Simulation summary

rhombohedral thallium scandium fluoride (TlScF₆) [R3̄], at 15 GPa; MACE-MPA-0 (machine-learned potential); minimum optical phonon frequency ω_min at the Γ point (imaginary modes negative): -37.27 cm⁻¹
tetragonal Nb₃W₂V intermetallic [P4/mmm]; r²SCAN; minimum optical phonon frequency ω_min at the Γ point (imaginary modes negative): 64.00 cm⁻¹
monoclinic Mn₆SSe₂Te₃ [Pm]; MACE-MPA-0 (machine-learned potential) (remark: not the ground state); minimum optical phonon frequency ω_min at the Γ point (imaginary modes negative): 37.40 cm⁻¹
chalcopyrite zinc germanium nitride; GGA-PBEsol; minimum optical phonon frequency ω_min at the Γ point (imaginary modes negative): 165.6 cm⁻¹; orientationally averaged electronic relative permittivity εr,∞: 6.138; isotropic average of the lattice thermal conductivity tensor at 300 K: 61.99 W m-1 K-1; κ_lat ⊥ c at 300 K: 59.28 W m-1 K-1; phonon thermal conductivity along the c-axis at 300 K: 67.42 W m-1 K-1; average κL at 300 K (isotopically pure): 67.85 W m-1 K-1
rhombohedral Ni₂PtAg₃Bi₆ intermetallic [R3̄], -1% biaxial strain in the (0001) plane; r²SCAN; minimum optical phonon frequency ω_min at the Γ point (imaginary modes negative): 54.69 cm⁻¹
orthorhombic tin lead germanide (SnPbGe₂) [Pmc2₁], +1.6% biaxial strain in the (001) plane; PET-OMAD-S (machine-learned potential); minimum optical phonon frequency ω_min at the Γ point (imaginary modes negative): 23.44 cm⁻¹
monoclinic SrH₂PbO₂BrCl [Cm]; GGA-PBEsol; minimum optical phonon frequency ω_min at the Γ point (imaginary modes negative): 50.48 cm⁻¹; orientationally averaged electronic relative permittivity εr,∞: 3.937; directionally averaged long-wavelength refractive index: 1.984
monoclinic tin titanium oxide (SnTiO₃) [P2₁/m], -1.2% biaxial strain in the (010) plane; r²SCAN+rVV10; minimum optical phonon frequency ω_min at the Γ point (imaginary modes negative): 48.09 cm⁻¹
CoBiS [Pmn21]; r²SCAN; minimum optical phonon frequency ω_min at the Γ point (imaginary modes negative): 86.48 cm⁻¹
tetragonal NbPd₃Zn₂ intermetallic [P4/mmm]; MACE-MPA-0 (machine-learned potential); minimum optical phonon frequency ω_min at the Γ point (imaginary modes negative): 77.54 cm⁻¹
MgY2Au [P4/mmm]; GGA-PBEsol; minimum optical phonon frequency ω_min at the Γ point (imaginary modes negative): 75.44 cm⁻¹; phonon-limited basal-plane resistivity at 300 K: 50.69 micro-ohm cm; c-axis electron-phonon resistivity at 300 K: 67.96 micro-ohm cm; dimensionless electron–phonon coupling λel-ph: 0.577; conduction-electron mean free path at 300 K: 3.060 nm
Sb2O3 [P21/c], -2.4% biaxial strain in the (010) plane; r²SCAN+D3(BJ) (remark: doubtful: it relaxed to a cell whose proportions differ from the given one's by over 8%); minimum optical phonon frequency ω_min at the Γ point (imaginary modes negative): 17.76 cm⁻¹
hexagonal SrIr₃Ga₂ intermetallic [P6/mmm]; GGA-PBEsol; minimum optical phonon frequency ω_min at the Γ point (imaginary modes negative): -88.92 cm⁻¹
tetragonal Sr₂Pd intermetallic [I4/mmm]; HSE; minimum optical phonon frequency ω_min at the Γ point (imaginary modes negative): 50.13 cm⁻¹
monoclinic rubidium gold copper selenide (Rb₂AuCuSe₂) [C2/m], +2% uniaxial strain along [100]; GGA-PBEsol; minimum optical phonon frequency ω_min at the Γ point (imaginary modes negative): 27.23 cm⁻¹; orientationally averaged electronic relative permittivity εr,∞: 5.113; directionally averaged long-wavelength refractive index: 2.261
trigonal hafnium zirconium carbide (HfZr₂C₃) [P3m1], -0.8% biaxial strain in the (0001) plane; SevenNet-l3i5 (machine-learned potential); minimum optical phonon frequency ω_min at the Γ point (imaginary modes negative): 70.80 cm⁻¹
orthorhombic InS (indium monosulfide) [Pnnm]; r²SCAN; minimum optical phonon frequency ω_min at the Γ point (imaginary modes negative): 41.42 cm⁻¹; orientationally averaged electronic relative permittivity εr,∞: 7.829; directionally averaged long-wavelength refractive index: 2.798
tetragonal Mg₃BN₃ (magnesium boron nitride) [P4/mmm], -1% uniaxial strain along [001]; GGA-PBEsol; minimum optical phonon frequency ω_min at the Γ point (imaginary modes negative): 151.2 cm⁻¹
trigonal Sn₂Ge₇Si₃ [P3m1], +4.5% shear strain between [1-100] and [11-20]; SG4; minimum optical phonon frequency ω_min at the Γ point (imaginary modes negative): 32.31 cm⁻¹
β-cobalt aluminide, +3.6% shear strain between [110] and [001]; MEAM (force field); minimum optical phonon frequency ω_min at the Γ point (imaginary modes negative): 270.6 cm⁻¹
MgCdSe2 [P-4m2], -0.75% biaxial strain in the (100) plane; r²SCAN; minimum optical phonon frequency ω_min at the Γ point (imaginary modes negative): 39.82 cm⁻¹; orientationally averaged electronic relative permittivity εr,∞: 5.203; directionally averaged long-wavelength refractive index: 2.281
BaSrGa4 [F-43m]; HSE; minimum optical phonon frequency ω_min at the Γ point (imaginary modes negative): 71.65 cm⁻¹
Co7Ag [Fm-3m]; MACE-MPA-0 (machine-learned potential); minimum optical phonon frequency ω_min at the Γ point (imaginary modes negative): 73.03 cm⁻¹
B2NP [P-4m2]; GGA-PBEsol; minimum optical phonon frequency ω_min at the Γ point (imaginary modes negative): 401.4 cm⁻¹; isotropic average of the lattice thermal conductivity tensor at 300 K: 124.2 W m-1 K-1; κ_lat ⊥ c at 300 K: 124.6 W m-1 K-1; phonon thermal conductivity along the c-axis at 300 K: 123.5 W m-1 K-1; average κL at 300 K (isotopically pure): 131.8 W m-1 K-1